Simulation summary

| Formula | Space group | System | Functional | Remark | Result |
|---|---|---|---|---|---|
| AgCu2Al2In2 | Amm2 | - | r²SCAN+D4 | - | average DOS within approximately ±0.4 eV of the Fermi level 0.342 states/eV per atom |
| hexagonal MnAl₅ | No. 182 | - | OFR2 | - | average DOS within approximately ±0.4 eV of the Fermi level 0.419 states/eV per atom |
| tetragonal CrFeCo₂ | No. 119 | V_Co⁰ (site 2 of 2), 32-atom supercell | PBEsol | doubtful | average DOS within approximately ±0.4 eV of the Fermi level 1.222 states/eV per atom; spin polarization near the Fermi level -27.20 %; total spin moment m_s of the cell 17.13 μ_B; largest local spin magnetic moment μ_spin 1.982 μ_B |
| rock-salt ScN | Fm-3m | V substituting for Sc, 1 in 16 | PBEsol | - | average DOS within approximately ±0.4 eV of the Fermi level 0.186 states/eV per atom; spin polarization near the Fermi level 13.74 %; total spin moment m_s of the cell 0.348 μ_B; largest local spin magnetic moment μ_spin 0.288 μ_B |
| Nb6CoRh | Pm-3 | - | HISS | - | average DOS within approximately ±0.4 eV of the Fermi level 0.502 states/eV per atom |
| RhCu5 | Pm | - | PBEsol | - | average DOS within approximately ±0.4 eV of the Fermi level 0.579 states/eV per atom |
| tetragonal Sc₅Se₄ | No. 87 | Br_Se, 1 out of 12 | r²SCAN+SOC | - | average DOS within approximately ±0.4 eV of the Fermi level 0.813 states/eV per atom |
| orthorhombic ZrTiCoGe | No. 26 | - | MS-B86bl | - | average DOS within approximately ±0.4 eV of the Fermi level 0.831 states/eV per atom |